TaNbSn (I4mm)
functional: r²SCAN
partial DOS of Ta 5d states at EF per eV and Ta atom: 0.48
partial DOS of Nb 4d states at EF per eV and Nb atom: 0.54
partial DOS of Sn 5s states at EF per eV and Sn atom: 0.013
partial DOS of Sn 5p states at EF per eV and Sn atom: 0.063